PET-MAD-S 1.6 (machine-learned potential) predicts that Nb6SnPb intermetallic (Pm-3) (remark: doubtful: the cell and its end members may not have kept one structure) has an energy of mixing from Nb3Sn and Nb3Pb in the Pm-3n structure of 1.989 meV/atom.